Calculated properties

Q: What does HSE06 hybrid DFT give for a regular Si-Si bond with added 2 H near the interface of nitrided SiO2 on Si(001) (1.2 Å on the silicon side of interface no. 1) (remark: one site in one model; a metastable level; this method missed its lab check)?
A: The transition level above valence band of Si (+2/+1) is 0.59 eV.

Task: estimate the HISS result for an O vacancy near an interface of the HfO2/SiO2/Si(001) stack (0.5 Å into the amorphous SiO2 from interface 2, the first interface of SiO2 with HfO2, at a site bonded to 2 Hf + 1 Si) (remark: one site in one model; the defect moves or rebonds away from this site; the same calculation in HSE06 missed its lab check).
Answer: transition level above valence band of Si (+2/0) 1.10 eV

Q: What does HISS give for a single Si vacancy in the near-interface region of Si4O5N2 on (001)-oriented Si (8.9 Å into Si from interface 2, 4-fold Si-coordinated site) (remark: one site in one model; a nearby site is lower; a lower state of another sort isn't counted; the same calculation in HSE06 missed its lab check)?
A: The transition level above valence band of Si (+2/+1) is 0.05 eV.

Q: What does HSE06 hybrid DFT give for oxygen vacancy near the HfO2/Si(001) interface (1.0 Å into the amorphous HfO2 from interface 2, the lower (001) face of Si against HfO2, at a site bonded to 1 Hf + 1 Si) (remark: one site in one model; one charge is only metastable; a lower structure may be missing; this method missed its lab check)?
A: The transition level above valence band of Si (+2/+1) is -0.02 eV, the transition level below conduction band of Si (+2/+1) is 1.15 eV, the transition level above valence band of amorphous HfO2 (+2/+1) is 2.81 eV and the transition level below conduction band of amorphous HfO2 (+2/+1) is 2.74 eV.

Q: What does TASK give for an N vacancy near the interface of Si3N4 on Si(001) (3.3 Å into the amorphous Si3N4 from interface 2, at a site bonded to 3 Si) (remark: one site in one model; one charge is only metastable; the same calculation in HSE06 missed its lab check)?
A: The transition level above valence band of Si (0/-1) is -0.31 eV.